Simulation summary

[ωB97M-V//r2SCAN+rVV10] bare monoclinic HfO2(-111), reaction Hf* + 2 Ga(CH3)3(g) → [2 Ga in Hf's place, with 2 CH3 adsorbed]* + Hf(CH3)4(g) at a top Hf atom (originally bonded to 6 O), 1.31 nm² cell (remark: not checked against measurements): reaction energy of the conversion = 3.20 eV